TaSi2 (tantalum disilicide) (P6_222), C40 structure, uniaxial tension along [10-10], all other stress components relaxed by r2SCAN meta-GGA (remark: this method missed its lab check) -> ideal strength in tension (first peak of the true stress vs. strain curve) 25.6 GPa, ideal strength to Young's modulus ratio 0.072
Pt (Fm-3m), in tension along [100], other stresses relaxed by RPBE (remark: the same calculation in r2SCAN missed its lab check; sensitive to the electronic smearing; in r2SCAN an instability sets in before the peak) -> ideal strength in tension (first peak of the true stress vs. strain curve) 25.0 GPa